First-principles data

According to ωB97X-D3(BJ), gaseous WO2Cl2 has a dipole moment of 1.84 D.
At the PBE0-D3(BJ) level, gaseous MoO2Cl2(AsH3) shows a dipole moment of 3.02 D, a HOMO energy of -8.28 eV, a calculated HOMO-LUMO gap of 4.94 eV, a zero-point energy of 86.3 kJ/mol, a standard entropy at 298 K of 434 J/(mol K) and a harmonic wavenumber of the strongest infrared band of 1026 cm-1.
At the PBE0-D3(BJ) level, gaseous TaCl4(NMe2) shows a dipole moment of 4.58 D, a HOMO energy of -8.09 eV, a calculated HOMO-LUMO gap of 5.13 eV, a zero-point energy of 229.5 kJ/mol, a standard entropy at 298 K of 477 J/(mol K) and a harmonic wavenumber of the strongest infrared band of 365 cm-1.
According to PBE0-D3(BJ), gaseous AlCl3(C2H4) has a dipole moment of 4.22 D, a HOMO energy of -8.82 eV, a calculated HOMO-LUMO gap of 6.78 eV, a zero-point energy of 153.5 kJ/mol, a standard entropy at 298 K of 400 J/(mol K) and a harmonic wavenumber of the strongest infrared band of 578 cm-1.